Computed values

Within optB88-vdW//r2SCAN+rVV10, tricarbonyl(trimethylenemethane)ruthenium adsorbed on surface-hydroxylated (-111)-oriented monoclinic HfO2 carrying 2.3 terminally bound and 2.3 bridged OH per nm² (A = 1.31 nm² per cell) (remark: not checked against measurements) is found to have a molecular adsorption energy (negative if bound) of -0.90 eV.